Simulation summary

compound & space group & case & theory & remark & result \\
\hline
Sc3CoIn3Ge2 & P-62m & (10-10) surface, 18.2 Å film & r²SCAN & - & work function 3.77 eV \\
Ag2KPSe4 (100) surface & I-42m & film thickness 10.3 Å & HISS & - & calculated smallest direct gap 2.382 eV \\
Hf2Ti5Zn10Zr3 & I4mm & - & HSE06 & doubtful: it includes the strain energy of another functional's geometry & energy of formation -0.20 eV/atom \\
EuRbS2 (11-20) surface & R-3m & film thickness 6.2 Å & MACE-MPA-0 (machine-learned potential) & - & surface energy 0.56 J/m2 \\
Al6C3N2 & R-3m & Pt_Al (next to 1 C and 3 N), site fraction 1/24 & GGA-PBEsol & doubtful: the moment doesn't fit the electron count, so bands are partly filled on this k-mesh & net spin moment of the cell 0.875 μB; largest spin moment on one atom 0.232 μB \\
NiPd3Sb8 & R-3 & Sb_i⁰, 24-atom supercell, referenced to the pure elements & r²SCAN & doubtful: the cell, or its vacuum, may be too small for this result & defect formation energy 2.56 eV \\
PbSb2O6-type manganese(II) antimonate (11-20) surface & - & film thickness 7.8 Å & GGA-PBEsol & - & surface energy 1.26 J/m2 \\
Au2CaGaGe & P4/nmm & Au_Ge⁰, 30-atom supercell, referenced to the pure elements & PET-OMat-S (machine-learned potential) & - & defect formation energy 0.33 eV \\
S4SnZr & - & S_Sn⁰ in a sheet, 36-atom supercell, referenced to the pure elements & LDA & doubtful: it includes the strain energy of another functional's geometry & defect formation energy 2.52 eV \\
Ba2Pd3In & R-3m & neutral In-on-Ba antisite, 24-atom cell & GGA-PBEsol & - & density of states within about 0.4 eV of the Fermi level 0.484 states/eV per atom \\
spinel Cu2GeO4 & - & P_Cu, site fraction 1/8 & HSE12s & - & calculated widest gap near the Fermi level 0.282 eV; calculated gap between filled and empty levels 0.282 eV; net spin moment of the cell 0.000 μB; largest spin moment on one atom 0.837 μB \\
LaPSb5Y5 & Cm & - & HSE06 & - & calculated band gap 0.00 eV \\